{"formula": "β-Si₃N₄(0001) (OH: 6.0 nm⁻², NH: 6.0 nm⁻²)", "case": "etch step (*N)2(*NH)SiF + HF(g) + NH3(g) → (*N)(*NH)SiF2 + *NH + NH3(g) (HF breaking the Si-N back bond (to *N), with NH3 as the proton's relay), simulation cell of 1.50 nm²", "xc": "rev-vdW-DF2//r²SCAN+rVV10", "remark": "not checked against measurements; a proton is already shared or passed in the adsorbed state; the surface is metastable, as it has a lower form", "co-adsorption energy of both molecules before reaction (negative if bound) [eV]": -1.43}
{"formula": "hydroxylated α-quartz SiO₂(0001) (9.7 geminal silanols/nm²)", "case": "etch step (*O)2SiF(OH) + HF(g) + H2O(g) → (*O)2SiF2 + H2O(g) + H2O(g) (HF replacing OH, with H2O as the proton's relay), simulation cell of 1.44 nm²", "xc": "RPBE//r²SCAN+rVV10", "remark": "not checked against measurements", "co-adsorption energy of both molecules before reaction (negative if bound) [eV]": -0.53, "reaction energy (from the separated reactants to the separated products) [eV]": -0.08, "reaction energy (from the separated reactants to the adsorbed products, before desorption) [eV]": -0.49, "desorption energy of both gaseous products [eV]": 0.41}